1. the aqueous cleavage of the Si-O bond of Si(OH)2-O in the ring Si(OH)2O(SiH2O)2 (a cluster model of strained SiO2) by OH⁻, 3 further explicit waters, etchant at 1 mol/L, associative path: r2SCAN-D4/SMD//B3LYP-D4 (remark: this method missed its lab check) Gibbs free energy of activation ΔG‡ at 25 °C for the greatest climb from the reactants or any previously reached minimum 55.7 kJ mol⁻¹, log10 of the Eyring rate constant per bond (s⁻¹) at 25 °C and 1 M etchant 3.0
2. GeH(GeH3)2–H + HF reaction in water (Ge–H cleavage, germanium cluster model), no further explicit waters, etchant at 1 mol/L, direct path with no adduct: DLPNO-CCSD(T)/CBS//B3LYP-D4 plus ωB97M-V/SMD solvation (remark: this method missed its lab check; ωB97M-V's barriers for Ge and SiGe are far above those from measured etch rates) Gibbs free energy of activation ΔG‡ at 25 °C for the greatest climb from the reactants or any previously reached minimum 188.3 kJ mol⁻¹, log10 of the Eyring rate constant per bond (s⁻¹) at 25 °C and 1 M etchant -20.2
3. the aqueous cleavage of the Si-N bond of Si(NH2)3-NH2 (a cluster model of silicon nitride) by water (helped by NH3), 3 further explicit waters, etchant at 1 mol/L, an alternative to the lowest path found, associative path: LC-ωPBE-D3(BJ)/SMD//B3LYP-D4 (remark: this method missed its lab check; ωB97M-V's Si-N barriers are far below those from measured etch rates) Gibbs free energy of activation ΔG‡ at 25 °C for the greatest climb from the reactants or any previously reached minimum 66.9 kJ mol⁻¹
4. breaking of the Si-N bond by OH⁻(aq) in SiN_x modeled as the cluster Si(NH2)2(OH)-NH2, 3 further explicit waters, etchant at 1 mol/L, associative path: ωB97M-V/SMD//B3LYP-D4 (remark: this method missed its lab check; ωB97M-V's Si-N barriers are far below those from measured etch rates) Gibbs free energy of activation ΔG‡ at 25 °C for the greatest climb from the reactants or any previously reached minimum 64.1 kJ mol⁻¹, log10 of the Eyring rate constant per bond (s⁻¹) at 25 °C and 1 M etchant 1.6, log k2 (Eyring, per bond, k2 in M⁻¹ s⁻¹, 25 °C, infinite dilution) 1.6